{"formula": "Si6Ge5C", "sg": "C2", "xc": "DFT (PBEsol)", "average nearest-neighbor distance around Ge (CN = 4) [Å]": 2.400, "average nearest-neighbor distance around C (CN = 4) [Å]": 1.981}
{"formula": "orthorhombic ordered Hf0.5Ti0.5O2", "sg": "Pmn21", "xc": "DFT (PBE)", "calculated electronic band gap [eV]": 2.10, "experiment": "Hf0.5Ti0.5O2 (orthorhombic, Pbcn): optical gap 3.42 eV (nanostructure, nanocrystalline sputtered film, allowed indirect transition, optical transmission)"}
{"formula": "monoclinic AlCl3", "sg": "C2/m", "case": "neutral interstitial Li atom, (001) biaxial strain ε = +2.4%, 32-atom cell, Cl-rich limit", "xc": "PBE+D3(BJ)", "defect formation enthalpy ΔHf [eV]": 0.43}
{"formula": "WMoSe2Te2", "sg": "Pm", "case": "sheet, 1 layer", "xc": "PBE+D3(BJ)", "cleavage energy Ecl [J/m^2]": 0.54}